{"formula": "rock salt NpS", "xc": "MS-PBEl", "net magnetic moment μ [μ_B/atom]": 2.0}
{"formula": "Zn2HgIn3P3S3", "sg": "Cm", "xc": "HSE", "ΔH_f [eV per atom]": -0.5}
{"formula": "AgC2Li(11-20) slab", "sg": "P-6m2", "case": "thickness t = 5.6 Å", "xc": "HISS", "E_vac − E_VBM [eV]": 6.9}
{"formula": "LiSe2V", "sg": "R3m", "case": "magnesium substitutional on vanadium, 1 out of 7", "xc": "PBEsol+DMFT", "highest long-lived on-site d-electron moment in the paramagnetic (PM) phase [Bohr magnetons]": 1.359, "max. instantaneous d moment [Bohr magnetons]": 2.212}